HISS gives Ti2Cu3 in I4/mmm, No. 139 (-1% (001) biaxial strain) (remark: doubtful: the cells may be in different spin or electronic states, so their differences needn't come from the stated change) a net magnetic moment μ of 0.35 μB per atom. r2SCAN meta-GGA predicts that Fe10CoPd in C2/m, No. 12 (uniaxial strain ε = -2% along [010]) has a net magnetic moment μ of 2.49 μB per atom. OFR2 gives Mn6RuPd in Pm-3, No. 200 (in the unit cell of V6RuPd) (remark: doubtful) a net magnetic moment μ of 1.89 μB per atom. GGA-PBEsol gives Rb2PuCl6 in P-3m1, No. 164 a net magnetic moment μ of 0.44 μB per atom. TASK predicts that CdNiO2 in Pmmm, No. 47 has a net magnetic moment μ of 0.00 μB per atom. DFT-LDA predicts that C12H12Cl4CuN2 in P-1, No. 2 has a net magnetic moment μ of 0.03 μB per atom. GGA-PBEsol predicts that TbTeF in P4/nmm, No. 129 has a net magnetic moment μ of 1.98 μB per atom. DFT-LDA gives Ca2OsBiO6 in R-3, No. 148 a net magnetic moment μ of 0.26 μB per atom. DFT-LDA gives NpB2C in R-3m, No. 166 a net magnetic moment μ of 0.73 μB per atom. MS-B86bl predicts that VS2 in R3m, No. 160 (P = 0.5 GPa) has a net magnetic moment μ of 0.32 μB per atom. MS1 predicts that GdInS2 in R-3m, No. 166 has a net magnetic moment μ of 1.75 μB per atom. HSEsol gives GdCu2 in Imma (+1.5% biaxial strain in the (001) plane) a net magnetic moment μ of 2.47 μB per atom. GGA-PBEsol predicts that Ba2VO3H in Immm (at 3 GPa) (remark: doubtful: it relaxed to a cell whose proportions differ from the given one's by over 8%) has a net magnetic moment μ of 0.00 μB per atom. HSE06 hybrid DFT gives Fe2NiB in I-4, No. 82 (uniaxial strain ε = +1% along [001]) a net magnetic moment μ of 1.58 μB per atom. rev-vdW-DF2 predicts that Fe5Al4Si in P4/mmm, No. 123 has a net magnetic moment μ of 0.22 μB per atom. DFT-LDA predicts that Mg7CuO8 in P4/mmm, No. 123 has a net magnetic moment μ of 0.05 μB per atom.